{"compound": "gaseous HfEtCl", "system": "name: chloro(ethyl)hafnium", "method": "G0W0@ωB97X-D3(BJ)//ωB97X-D3(BJ)", "remark": "not checked against measurements; the spin-orbit correction may lower a closed shell slightly too much", "binding energy of occupied level 1 (counted from the highest, with levels of like energy grouped) [eV]": 7.0, "binding energy of occupied level 2 (counted from the highest, with levels of like energy grouped) [eV]": 9.7, "binding energy of occupied level 3 (counted from the highest, with levels of like energy grouped) [eV]": 11.9, "binding energy of occupied level 4 (counted from the highest, with levels of like energy grouped) [eV]": 12.6, "binding energy of occupied level 5 (counted from the highest, with levels of like energy grouped) [eV]": 13.1, "binding energy of occupied level 6 (counted from the highest, with levels of like energy grouped) [eV]": 13.8}
{"compound": "MgO", "system": "rhodium at the magnesium position, charge 0, spin 1/2, about D4h symmetry, nucleus: Mg with 6 O at 2.09 to 2.10 Å, 4.22 Å from the atom with the most spin, mean of 4 alike", "method": "DD-PBE0 on HSE06 geometries", "quadrupole coupling eQVzz/h of ²⁵Mg [MHz]": 1.08, "net spin on the atom (in its Voronoi cell) [electrons]": 0.001}
{"compound": "Al3Ir", "space_group": "P63/mmc", "system": "isolated [2-1-10] nanowire with a diameter of 0.85 nm, made, 16-atom Al12Ir4 repeat unit, axial transport at 300 K", "method": "r2SCAN", "remark": "not checked against measurements; partly reconstructed from the ideal cut", "ballistic conductance (Fermi level shifted by -0.2 eV) [G₀]": 1.42, "ballistic conductance (Fermi level shifted by -0.1 eV) [G₀]": 2.79, "ballistic conductance (Fermi level shifted by +0.1 eV) [G₀]": 4.62, "ballistic conductance (Fermi level shifted by +0.2 eV) [G₀]": 4.07}
{"compound": "AlH2(N(CH3)2) adsorbed on Al/Cu-terminated η2-CuAl(001) (axes b < c < a)", "method": "optB88-vdW//rev-vdW-DF2", "remark": "the same calculation in rev-vdW-DF2 missed its lab check", "adsorption energy (negative if bound) [eV]": -2.63, "formation energy (against Al(s), CH4(g), NH3(g) and H2(g)) [eV]": -0.48}
{"compound": "amorphous Ga-Zn-O with Ga:Zn = 1:2", "system": "O atom (bonded to 4 Zn; 2.85 Å from the defect) at an O vacancy holding one H (charge -1; as H on metal; the missing O was bonded to 1 Ga and 3 Zn; nearest metals Zn at 1.3 Å, Ga at 1.7 Å, Zn at 2.0 Å, Zn at 2.1 Å and Zn at 3.2 Å)", "method": "r2SCAN", "remark": "not checked against measurements; a learned potential made the glass; it may ionize in a larger cell; metals trap two of the electrons, and in HSE06 such forms are almost never as stable as charge +1; without the cell's charged background, about 0.2 eV higher per unit of positive charge; with the core hole its sign may differ", "initial-state O 1s binding-energy shift (relative to its element's mean in the defect-free film) [eV]": -0.20, "initial-state O 1s binding-energy shift (relative to the same atom without the defect) [eV]": 0.15}
{"compound": "amorphous In-Ga-O with In:Ga = 1:5", "system": "Ga atom (bonded to 5 O; 3.78 Å from the defect) at an O vacancy holding one H (charge -1; as H on metal; the missing O was bonded to 1 In and 2 Ga; nearest metals Ga at 1.3 Å, Ga at 1.8 Å, In at 2.4 Å, Ga at 3.1 Å and Ga at 3.6 Å)", "method": "HSE06 on r2SCAN geometries", "remark": "such values missed their lab check; a learned potential made the glass; the structure isn't a minimum in HSE06; it may ionize in a larger cell; metals trap two of the electrons, and in HSE06 such forms are almost never as stable as charge +1", "quadrupole coupling C_Q of ⁷¹Ga [MHz]": 9.8}
{"compound": "alpha-Al2O3", "system": "yttrium at the aluminum position adjacent to an aluminum vacancy, charge -3, atom: Y with 7 O at 1.98 to 2.84 Å, part of the defect", "method": "HSE06 ΔSCF on r2SCAN geometries", "remark": "such values missed their lab check, which had only other elements", "core-level Y 3d binding-energy shift (relative to Y on Al's site at charge 0) [eV]": -1.25}
{"compound": "NiSi2", "space_group": "Fm-3m", "system": "Ir migration by the vacancy mechanism, starting from Ir on Si's site and a vacancy of Si, whose lowest pair has Ir moved to Ni's site, rich limits set by the pure elements or spontaneous vacancies, ignoring other compounds", "method": "PBEsol on r2SCAN geometries", "remark": "the same calculation in r2SCAN missed its lab check; may not be converged with the cell's size; an upper bound; diffusion in real samples may be far faster", "activation energy of diffusion with equilibrium vacancies (Ni-rich) [eV]": 1.63, "activation energy of diffusion with equilibrium vacancies (Si-rich) [eV]": 2.31}
{"compound": "uncoated TiN(100) substrate", "system": "ordered monolayer of the phosphonic acid C12H24F3O3P (R-PO(OH)2 → RPO3H* + ½ H2, R = 12,12,12-trifluorododecyl), areal density 3.2 nm⁻², 2-molecule supercell", "method": "BEEF-vdW on rev-vdW-DF2 geometries", "remark": "this kind of calculation missed its lab check; such changes were mostly too negative", "change in work function on coating [eV]": 1.60}
{"compound": "vacant O site near the interface of SiO2 on the (001) surface of Si0.5Ge0.5 strained to Si", "system": "2.0 Å into the amorphous SiO2 from interface 1, total charge +1, reaction: among the atoms of Si-H-Si, a step that breaks Si-H and forms Si-Si and O-H", "method": "r2SCAN + transition-state theory with a kT/h prefactor", "remark": "one path at one site in one model; a more direct path may be much lower; the products have a lower arrangement; not checked against measurements", "log10 of the zero-point-corrected reverse rate per second (at 125 °C)": -5.4, "log10 of the zero-point-corrected reverse rate per second (at 400 °C)": 2.3}
{"compound": "layered hexagonal (held flat) AlN with Ga on 4.17% of the cation sites and Gd on 4.17% of the cation sites", "system": "stress-free, one quasi-random Al44Ga2Gd2N48 cell", "method": "LDA", "remark": "not checked against measurements", "energy relative to the wurtzite phase [meV per formula unit]": 206.6}
{"compound": "adsorbed MoO2Cl2 on rutile GeO2(110) after fluorination to 5.6 terminal plus 5.6 bridging F per nm²", "system": "coverage 0.93 × 10¹⁴ cm⁻², molecular state", "method": "HSE06-D3//r2SCAN+rVV10", "remark": "not checked against measurements; depends on the slab's thickness; at best metastable, as a reacted form is lower in r2SCAN+rVV10", "adsorption energy (negative if bound) [eV]": -0.57}
{"compound": "CH4 adsorbed on GaN(0001), with three Cl for every four top Ga atoms", "system": "coverage 0.95 per nm², intact", "method": "r2SCAN+rVV10", "remark": "not checked against measurements; the slab has an unscreened polarization field", "adsorption energy (negative if bound) [eV]": -0.12}
{"compound": "TiC", "space_group": "Fm-3m", "system": "vacancy-mediated migration of tin, on the C sublattice, in a pair with one C vacancy", "method": "r2SCAN", "remark": "this method missed its lab check", "activation energy of diffusion at a fixed vacancy concentration [eV]": 2.78}
{"compound": "amorphous Ga-Zn oxide (Ga:Zn = 1:1)", "system": "O atom (bonded to 1 Ga and 3 Zn; 3.05 Å from the defect) at an O vacancy (charge 0; the missing O was bonded to 3 Ga; nearest metals Ga at 1.6 Å, Ga at 1.7 Å, Ga at 2.4 Å, Zn at 3.0 Å and Zn at 3.4 Å)", "method": "r2SCAN", "remark": "such values missed their lab check; a learned potential made the glass", "quadrupole coupling C_Q of ¹⁷O [MHz]": 3.39, "field-gradient asymmetry η": 0.41}
{"compound": "wurtzite CdS", "space_group": "P63mc", "system": "bismuth at the sulfur position", "method": "HSE06", "remark": "spin-orbit coupling matters here, and is left out; not checked against measurements", "transition level above valence band (+3/+1) [eV]": 0.61, "transition level below conduction band (+3/+1) [eV]": 1.61, "transition level above valence band (+1/0) [eV]": 0.92, "transition level below conduction band (+1/0) [eV]": 1.31, "transition level above valence band (0/-1) [eV]": 1.45, "transition level below conduction band (0/-1) [eV]": 0.78}